Crystal & Space group & Case & Functional & Remark & Result \\
\hline
Zr$_{3}$AlN (zirconium aluminum nitride) & Cmcm & Pb atom occupying a Zr lattice site (14-fold site), Pb doping level: 8.33% & PBEsol & - & density of electronic states g(E) within roughly 0.4 eV on either side of the Fermi level 0.575 states/eV per atom \\
Sc$_{2}$In$_{3}$ intermetallic & P4/m & neutral vacant In site (next to 4 In and 8 Sc), 30-atom supercell, Sc-rich conditions & r2SCAN+SOC & doubtful: it includes the strain energy of another functional's geometry & formation energy 1.32 eV \\